DFT results

| Crystal | Symmetry | Theory | Atomic volume [Å³ per atom] |
|---|---|---|---|
| monoclinic Hf3C2O | C2/m, no. 12 | r2SCAN+rVV10 | 12 |
| tetragonal NbNi15Al4 | P4/mmm, no. 123 | r²SCAN | 11 |
| monoclinic Ta2NiAs | P21/m, no. 11 | r²SCAN | 15 |
| Ni34Re3O40 | I4/mmm | r2SCAN+U | 10 |
| CaFeTeO6 | C2 | r2SCAN+U | 13 |
| trigonal PbTi2O6 | P-31m, no. 162 | r²SCAN | 11 |
| Ba4P2O | Pbca | r2SCAN+rVV10 | 31 |
| rhombohedral CsNi4Sb2 | R-3m, no. 166 | r²SCAN | 21 |